COOH adsorbed on the Mo(110) surface with 2.3 preadsorbed acetylacetonate ligands per nm², 1.75 nm² cell, acac: acetylacetonate | r2SCAN+rVV10//rev-vdW-DF2 (remark: the same calculation in rev-vdW-DF2 missed its lab check on clean surfaces; the layer has a lower arrangement that the search missed; the clean surface's cell may differ in width) | adsorption energy relative to that on the clean surface (positive = destabilized) 0.37 eV
Sn6 cluster adsorbed on monolayer MoSe₂, most stable configuration found, no reaction with the surface | DFT-PBEsol (remark: the same calculation in r2SCAN+rVV10 missed its lab check) | per-atom dissociation energy of the supported cluster into isolated adatoms 1.85 eV | ΔE for detaching one adatom to infinite separation on the surface 2.60 eV | fragmentation energy into adsorbed clusters of 4 and 2 atoms 3.05 eV | fragmentation energy into adsorbed clusters of 3 and 3 atoms 3.27 eV
Rh on 1L 1T-PtSe₂ (one adsorbed atom) | transition-state theory on rev-vdW-DF2 with r2SCAN+rVV10's prefactor (remark: the same calculation in r2SCAN+rVV10 missed its lab check on barriers) | hopping rate per path in the easiest direction at 25 °C 320 s⁻¹ | hopping rate per path in the easiest direction at 100 °C 35000 s⁻¹ | hopping rate per path in the easiest direction at 250 °C 7.4e+06 s⁻¹ | hopping rate per path in the easiest direction at 400 °C 1.4e+08 s⁻¹
bare (111)-oriented nickel surface, ordered monolayer of the carboxylic acid C3H6O2 (R-COOH → RCOO* + ½ H2, R = ethyl), 5.5 molecules/nm², 2 per cell | optB88-vdW on rev-vdW-DF2 geometries (remark: not checked against measurements; noisy by about 0.05 eV) | bare-substrate work function 5.38 eV
otherwise H-covered InN(0001)-2×2 with N adatoms, reaction SiH3* + H* → SiH4(g) (recombinative desorption) at an adatom and the nearest rest atom (N-SiH3 and In-H), 1.30 nm² cell | RPBE//r2SCAN+rVV10 (remark: r2SCAN+rVV10 missed its lab check on barriers; the reference surface relaxed to a lower form) | forward reaction barrier, E_a,fwd 2.47 eV | barrier for the back reaction of the adsorbed products 0.01 eV
TaC [Fm3̄m], unsupported (100) film with a thickness of 1.12 nm, made, 5 atomic layers thick, [011] transport direction, T = 300 K | DFT-r2SCAN (remark: not checked against measurements) | ballistic Landauer conductance per width 14.9 G₀/nm | ballistic conductance normalised to cross-sectional area 1.04 ×10¹⁵ S/m² | ballistic conductance per area normalized to the bulk value 0.965 | electrical conductivity normalized to the bulk value for the same constant relaxation time 0.841
aqueous-phase complexation reaction Sn(SO₄)(OH)₂(H₂O)₃ + HSO₄⁻ + H⁺ ⇌ Sn(HSO₄)(SO₄)(OH)(H₂O)₃ + H₂O, ligand, in any protonation state: sulfate | PBE0-D3(BJ)/SMD//B3LYP-D4 with no outer waters and a literature proton hydration energy (remark: not checked against measurements, and ωB97M-V/SMD's mean absolute error on binding constants is 9.3 log units) | log K at 25 °C -1.6
OH-terminated α-cristobalite SiO₂(101) with 4.9 OH nm⁻² as single silanols, reaction O-H* + Ti(C5Me5)(OMe)3 → O-Ti(C5Me5)(OMe)2* + MeOH (first ligand exchange), simulation box cross-sectional area: 1.63 nm2 | transition-state theory on HSE06-D3(BJ)//r2SCAN+rVV10 with a ωB97M-V cluster correction (remark: r2SCAN+rVV10 missed its lab check on barriers) | log10 surface reaction rate constant (s⁻¹, from the adsorbed state, 100 °C) 8.5 | log10 surface reaction rate constant (s⁻¹, from the adsorbed state, 200 °C) 9.4 | log10 surface reaction rate constant (s⁻¹, from the adsorbed state, 300 °C) 10.0 | log10 surface reaction rate constant (s⁻¹, from the adsorbed state, 400 °C) 10.4
amorphous GaF₃ model, reaction Ga(C2H5)2* + F* + Zn(C2H5)2(g) → Ga(C2H5)3* + ZnF(C2H5)(g) at a top Ga atom (originally bonded to 5 F), periodic surface cell, 1.39 nm² in area | rev-vdW-DF2//r2SCAN+rVV10 (remark: not checked against measurements; a state may be metastable; one site of one small amorphous model) | energy change on ligand uptake 0.19 eV
reaction Ru(cymene)(chd)(g) + 21/2 CH3OH(g) → Ru(s) + 21/2 CO(g) + 16 CH4(g), chd: 1,3-cyclohexadiene, cymene: p-cymene | RPBE//rev-vdW-DF2 (remark: this method missed its lab check, putting depositions too far uphill) | reaction energy (electronic) -3.32 eV | reaction free energy ΔG(T = 200 °C, p_i = 1 bar for each gas) -15.09 eV | reaction free energy ΔG(T = 300 °C, p_i = 1 bar for each gas) -17.19 eV | reaction free energy ΔG(T = 400 °C, p_i = 1 bar for each gas) -19.27 eV
Rh(CH2CHCH2)(CH2CHCH) adsorbed on Al/Rh-terminated RhAl(110) precovered with 3.0 I per nm², 1.01 nm² cell | rev-vdW-DF2 | total net Bader charge summed over the adsorbate atoms -0.98 e | ΔΦ (after minus before adsorption) -0.41 eV | highest harmonic vibrational frequency of the adsorbate 3115 cm^-1
amorphous indium-zinc oxide (1:5 In:Zn), O atom (bonded to 1 In and 3 Zn at 1.91 to 2.22 Å) (the higher in coupling of 2 such), melt-quench model no. 4, without defects | LAK on r2SCAN geometries (remark: such values missed their lab check; a learned potential made the glass) | nuclear quadrupole coupling constant C_Q of ¹⁷O 3.44 MHz
added Mo atom in a-Al₂SiO₅, defect charge +1, E_F at mid-gap, mean over cells (lowest-energy site in each) | HSE06 on r2SCAN geometries (remark: not checked against measurements; a learned potential made the glass) | solution energy relative to a free Mo atom -2.15 eV
GaP, Rh-on-Ga substitution, μ_tot(q = +1) = 1 μB, μ_tot(q = 0) = 0 μB | HISS (remark: the spin is unsure; a lower electronic state was found; such values missed their lab check) | vertical emission energy for radiative capture of an electron by the defect in charge state +1 1.67 eV | vertical optical transition energy for electron ionization at q = 0 2.25 eV | vertical emission energy for radiative hole capture at charge state 0 0.29 eV | vertical photoionization energy for hole emission from charge state +1 0.87 eV
rutile GeO₂ [P4₂/mnm], Mo interstitial defect | DFT-r2SCAN (remark: the spin is unsure; a lower state may be missing) | no. of unpaired electrons for defect charge +6 0.0 | no. of unpaired electrons for defect charge +5 1 | no. of unpaired electrons for defect charge +3 1 | no. of unpaired electrons for defect charge +2 2 | local magnetic moment on the Mo atom in charge state +5, within its PAW sphere 0.83 μ_B | local magnetic moment on the Mo atom in charge state +3, within its PAW sphere 0.88 μ_B
reaction Si(OH)₂F-OH + F⁻ (Si–O cleavage, aq), extra explicit waters: 3, etchant: 1 M, mechanism: associative | DLPNO-CCSD(T)/CBS//B3LYP-D4 plus ωB97M-V/SMD solvation (remark: this method missed its lab check) | reactant-complex free energy at 25 °C, referenced to the free reactants 6.9 kJ mol⁻¹ | Gibbs energy of the addition intermediate at 25 °C measured from the isolated reactants 1.4 kJ mol⁻¹ | product-complex free energy at 25 °C, referenced to the free reactants 19.1 kJ mol⁻¹